zinc-blende Ge0.5Si0.5 [No. 216], point defect K(Ge) by r2SCAN -> distance from the K atom to its nearest neighbour, Si (charge +1) 2.99 Å, displacement of the K atom from the lattice site (charge +1) 1.08 Å, distance from the K atom to its nearest neighbour, Si (charge 0) 2.78 Å, displacement of the K atom from the lattice site (charge 0) 1.37 Å